rev-vdW-DF2 run on surface reaction SiH4* → SiH3* + H* over Ru(10-15) in the presence of 1.8 adsorbed acac groups per nm², 1.69 nm² cell, acac: acetylacetonate (remark: this method missed its lab check on clean surfaces' barriers) finished: reverse activation barrier from the separately adsorbed products = 0.30 eV, transition-state level on the energy profile, with the gas-phase reactant as zero = -3.14 eV
DD-PBE0 on HSE06 geometries run on β-silicon nitride, Ge_Si-C_Si, charge -1, spin 1/2, about C1 symmetry, nucleus: Si with 4 N at 1.72 to 1.74 Å, 2.49 Å from the atom with the most spin (remark: the isotropic part lacks core polarization) finished: isotropic HFCC of ²⁹Si = -60.2 MHz, silicon-29 dipolar hyperfine coupling constant (A∥ − A_iso)/2 = -3.39 MHz
HISS run on antiferrodistortive strontium titanate, Re_Ti, total magnetic moment 1 μB for q = +2 and 2 μB for q = +1 (remark: depends on the cell's size; may include a distortion of the host itself; from an extrapolated curve; such barriers missed their lab check, and real ones can be far lower) finished: height of the crossing point above the initial-state minimum in the configuration coordinate diagram, electron capture at q = +2 = 0.04 eV, classical hole trapping barrier from configuration-coordinate potential energy curves, defect charge +1 before capture = 0.59 eV
rev-vdW-DF2 run on alpha-phase Al2O3 with a clean exposed (0001) plane, ordered monolayer of the carboxylic acid C5H10O2 (R-COOH → RCOO* + H*, R = butyl, H* on a surface anion), coverage 3.41 molecules nm⁻², 2 per surface cell finished: mean number of adsorbate–substrate bonds = 1.5 per molecule
rev-vdW-DF2 run on NO adlayer on the Al-terminated NiAl (100) facet, in-plane cell area 1.0 nm² (remark: at best metastable in rev-vdW-DF2; lies above a mixture of thinner and denser layers in rev-vdW-DF2) finished: WF at 10.0 per nm² = 5.48 eV, adsorbate Bader charge, averaged over the adlayer, at 10.0 adsorbates/nm² = -2.28 e
r2SCAN ΔSCF run on monoclinic ZrO2 in P21/c, Nb on Zr's site next to Sc on Zr's site, charge 0, atom: Sc with 7 O at 2.06 to 2.28 Å, part of the defect (remark: such values missed their lab check, which had only other elements) finished: Sc 2p XPS chemical shift vs. Sc on the Zr site (q = -1) = 0.29 eV, initial-state component of the Sc 2p XPS chemical shift, referenced to scandium substituting for zirconium in the -1 charge state = 0.31 eV, final-state screening term in ΔE_B(Sc 2p) relative to Sc_Zr(q = -1) = -0.02 eV
ωB97X-D3(BJ) run on the gas-phase ligand exchange In(CH3)2F + Al(CH3)3 → In(CH3)3 + Al(CH3)2F finished: length of the reacting In–F bond in the first reactant = 1.98 Å, MBO of the reacting In–F bond in reactant 1 = 0.78, net charge on the In atom in reactant 1 by Hirshfeld partitioning = 0.68 e, internuclear distance of the reacting Al–C bond in the second reactant = 1.96 Å, BO_Mayer(Al–C) of the reacting bond in reactant 2 = 1.05, Hirshfeld partial charge on the Al atom of the second reactant = 0.59 e
DFT (r2SCAN) run on 4H-SiC (space group P6₃mc) with 0.781% of the Si atoms replaced by In (3.8×10²⁰ cm⁻³), periodic neutral impurity centers of 3m symmetry, hexagonal site with a first shell of 4 C, pristine r2SCAN lattice vectors, non-SOC calculation (remark: not checked against measurements; another form is close in energy, and other methods may prefer it; its carriers are neither clearly free nor bound) finished: CBM energy of the doped crystal relative to the pristine CBM, after alignment at the host cores = 0.024 eV, unfolded spectral weight of the conduction band minimum = 98 %, proportion of the CBM wavefunction residing on In = 0.5 %, CB edge exchange splitting (minority spin minus majority spin) = 0.001 eV
hybrid DFT (HSE06) run on an O vacancy near the interface of SiO2 on the polar faces of GaN, 6.1 Å into the amorphous SiO2 from interface 1, the Ga face, (0001), of GaN against SiO2, total charge 0, reaction: Si-Si + a free H atom → Si• + H-Si, or a bridge of H (remark: one path at one site in one model; not checked against measurements) finished: barrier height for the reverse reaction = 2.02 eV
r2SCAN on HSE06 geometries run on ordered Hf0.5Zr0.5O2 in Pc, V_Zr-W_Hf, polar orthorhombic phase, Hf and Zr in alternate (001) planes, charge -3, spin 1/2, about C1 symmetry, nucleus: W with 7 O at 1.77 to 2.50 Å, part of the defect and with the most spin finished: Voronoi atomic spin population ρ = 0.743 electrons
PW6B95-D3(BJ)//ωB97X-D3(BJ) (ωB97X-V for some structures) run on the product complex of the gas-phase abstraction Ru(chd)(CO)3 + O → Ru(cyclo[CH2CHCHCHCHCH])(CO)3 + OH, triplet; chd: 1,3-cyclohexadiene (remark: not checked against measurements) finished: relative enthalpy at 298 K (vs. separated reactants) = -232.2 kJ/mol
RPBE on rescaled r2SCAN geometries run on Mo3Al in Pm-3n, P trapped at a vacancy of Mo, P next to 11 Mo and 1 Al, one Al atom moved from its own site to a site of Mo (remark: not checked against measurements) finished: E_b of interstitial P to the vacancy (no ZPE, E_b > 0 for attraction) = 6.20 eV, P–vacancy binding energy (relative to interstitial P, positive for attraction, with r2SCAN ZPE correction) = 6.23 eV
DFT (r2SCAN) run on YAG (YAG) in Ia-3d, Ni_i (remark: this charge state isn't settled) finished: Bader charge on Ni for defect charge state q = +3 = 1.31 e
DFT (r2SCAN) run on H_i close to the Si(111)–SiO2 boundary, position 0.8 Å into a-SiO2 from interface 2, 1 O nearest neighbours at charge +1, 1 Si nearest neighbours at charge -1, E_F at the top of the Si valence band, chemical potential set by H2 molecules (remark: one site in one model; its rebonding leaves an atom further out short of a bond; not checked against measurements) finished: formation energy for a defect charge of 0 = 1.22 eV
rev-vdW-DF2 run on reaction (MeCp)* → cyclo[C(CH2)CHCHCHCH]* + H* on Hf/N-terminated HfN(100) finished: stretched C-H bond length in the TS geometry (bond breaking) = 1.63 Å, magnitude of the TS imaginary frequency with the slab atoms held fixed = 1033 1/cm, net charge on the adsorbate at the saddle point (Bader partitioning) = -1.19 e, ZPE(TS) − ZPE(reactant state) = -0.17 eV
r2SCAN+rVV10 run on H-terminated Si(100)-(2×1) (one H per dimer atom), band of the wag of CH2 bonded to C and Si (mixed with the rock of CH3 bonded to C; one mode per cell) at the reacting site after the step Si-H* + Si(nPr)Cl3 → Si-Si(nPr)Cl2* + HCl, in-plane cell area of 1.2 nm² (remark: not checked against measurements; the product may have lower forms) finished: infrared intensity I_⊥ (per cell, field perpendicular to the surface plane) = 0.5 km/mol
r2SCAN+rVV10 run on one Br atom on free-standing monolayer 1H-MoS2 with O in place of one S of the upper face, at the transition state for passing through (remark: bonds of the sheet break open; new bonds form within the sheet) finished: total magnetic moment μ_tot (spin contribution) = 1 Bohr magnetons, magnitude of the largest atomic moment opposing the main one, in its PAW sphere = 0.47 Bohr magnetons, max. local moment magnitude (PAW sphere) = 0.48 Bohr magnetons
DFT (r2SCAN) run on substitutional nitrogen (N_O) with additional hydrogen near the a-HfO2/a-InGa3Zn2O8 heterointerface, a-InGa3Zn2O8 side of interface 1, d = 2.3 Å (remark: one site in one model; includes a wider rearrangement of the stack; its depth differs with its charge; the passivant doesn't stay bonded at the defect; not checked against measurements) finished: reaction energy of passivation with H2 as the atomic reservoir, E_F at midgap of amorphous InGa3Zn2O8 (negative if exothermic) = -1.25 eV
DFT (r2SCAN) run on heavily doped GaSb (F-43m) with 3.12% substitution of Sb by Ge ([Ge] = 5.5×10²⁰ cm⁻³), neutral dopants in a periodic supercell, lattice constants fixed at the undoped r2SCAN+rVV10 values, without SOC (remark: not checked against measurements) finished: CBM-referenced L-valley energy of the dopant-free host = 0.194 eV, doping-induced shift of the L valley relative to the conduction band edge = 0.012 eV, energy separation of the Δ valley at 0.81 ΓX from the conduction band edge in the undoped material = 0.557 eV, Δ(E_valley − E_c), doped minus undoped, for the CB valley at 0.81 of Γ→X = 0.019 eV
HSE06 on r2SCAN geometries run on amorphous In-Ga oxide (In:Ga = 1:1), O atom (bonded to 2 In and 2 Ga at 1.92 to 2.48 Å), defect-free, quenched sample 7 (remark: such values missed their lab check; a learned potential made the glass) finished: C_Q(¹⁷O) = 3.52 MHz
PBEsol on HSE06 geometries run on monoclinic hafnium oxide in P2_1/c, Y_Hf-Ti_Hf, charge 0, spin 1/2, about C1 symmetry, nucleus: Ti with 6 O at 1.84 to 2.15 Å, part of the defect, 2.79 Å from the atom with the most spin (remark: transition-metal guests' couplings missed their lab check; a lower, rearranged state exists) finished: isotropic hyperfine parameter a for ⁴⁷Ti = 0.80 MHz, ⁴⁷Ti anisotropic hyperfine coupling b (A∥ = a + 2b) = 0.02 MHz
PBE0-D3(BJ) on r2SCAN+rVV10 geometries run on InGaZnO4 with an amorphous structure, reaction Ga-O + HBr → Ga-Br + H-O of one molecule with one Ga-O bond, one representative site: d(Ga–O) = 1.84 Å, attacked Ga neighbors 4 O, leaving O neighbors 2 Ga + 1 Zn, ∠Ga–O–X = 115°, 122° from this bond (remark: a learned potential made the glass; the molecule splits at another bond first; the attacked bond doesn't fully break) finished: theoretical zone-centre energy gap of the cell at the product geometry = 3.26 eV
ωB97M-V/SMD//B3LYP-D4 run on the aqueous oxidation of the Ge-Ge bond of GeH3-GeH3 (a cluster model of germanium) by H2O2 with F⁻, 3 further explicit waters, etchant at 1 mol/L, its parts already together, one-step oxidation (remark: this method missed its lab check) finished: electronic energy of the entrance-channel complex relative to the separated-reactant asymptote = -20.5 kJ/mol, electronic energy of the transition state relative to the separated reactants (2 Ge-O bonds form, Ge-Ge breaks, O-O breaks and H transfer) = 120.3 kJ/mol, electronic energy of the post-reactive complex measured from the reactants at infinite separation = -374.3 kJ/mol
r2SCAN + T-matrix and Boltzmann transport run on AlSb (aluminum antimonide) in F-43m, Co_Al, charge state -1, 3 unpaired electrons, free-carrier scattering neglected, defect concentration 1 × 10²⁰ cm⁻³ (remark: this method missed its lab check on dopants that give free carriers; the defect's scattering is probably a little low; leaves out scattering by the defect's spin or reorientation) finished: reduction in lattice thermal conductivity at room temperature = 29 %, additional thermal resistivity at room temperature = 6.7 m K/kW